Calculated properties

Cr4CN2Cl2 (P-3m1) / r2SCAN+rVV10 / largest atom-resolved magnetic moment: 2.35 μ_B / saturation magnetization: 0.00 T / min(E_non-FM) − EFM: -228 meV per magnetic atom
Mn2CoNi (P4/mmm) / DFT (r2SCAN) / largest atom-resolved magnetic moment: 3.42 μ_B / saturation magnetization: 2.20 T / abs((N_↑ − N_↓)/(N_↑ + N_↓)) at EF: 78 % / min(E_non-FM) − EFM: 110 meV per magnetic atom